Computed values

PBEsol gives LaYCo2Ni6B2 (P6/mmm) (compare: mixture) a volume in PBEsol of 12.26 Å³ per atom, a formation energy in PBEsol of -0.391 eV per atom and a largest moment on an atom in PBEsol of 1.24 μB.

r2SCAN gives Ho2In3 (P4/m) (remark: 4f moments left out) a net magnetic moment of 0.00 μB/atom.

r2SCAN+DMFT at 600 K with a fixed double counting predicts that La12CoNiSb10Te2 (Pmm2) (double counting: fixed, bands: r2scan, kelvin: 600) has a magnetic ions' share of the states at the poorer edge of the gap by DMFT, taken as 0 if there is no gap or a wide band sets it of 0.00 %.

r2SCAN+rVV10 gives In2VAsSe6 (P2_1/m) (remark: the magnetic order is undecided) a largest atomic moment of 1.85 μB, a magnetisation of 0.09 T, a size of the spin polarisation at Fermi level of 64 % and a lead of parallel spins over the best other order of 0.0 meV per magnetic atom.

r2SCAN+rVV10 gives Mn4HTe2Br3 (P3m1) a volume of 24.9 Å³/atom.

r2SCAN gives SrInO2(NO2) (P2_1/c) a calculated band gap of 2.12 eV.

r2SCAN gives wurtzite BeO (P63mc) a formation energy of -2.98 eV/atom. As measured, it has a formation enthalpy of -143.1 kcal/mol (298 K).

r2SCAN+rVV10 predicts that BiIr2O7 (Aea2) (remark: the magnetic order is undecided) has a largest atomic moment of 0.59 μB, a magnetisation of 0.03 T, a size of the spin polarisation at Fermi level of 9 % and a lead of parallel spins over the best other order of -8 meV per magnetic atom.